Simulation summary

Task: estimate the optB88-vdW result for InGaSeTe (P-6m2, hexagonal) (at a pressure of 4 GPa).
Answer: average volume per atom 28.2 Å³/atom

Task: estimate the DFT (PBE) result for PbZn2PSb (P4mm, tetragonal) (at a pressure of 2 GPa).
Answer: average volume per atom 24.9 Å³/atom